Within DFT-r2SCAN, Y2NiOsO6 (P21/c) is found to have a computed energy band gap of 0.5 eV.
Within DFT-r2SCAN, tetragonal lithium scandium zirconium oxide (LiScZrO₄) (No. 95) is found to have a computed energy band gap of 4.6 eV.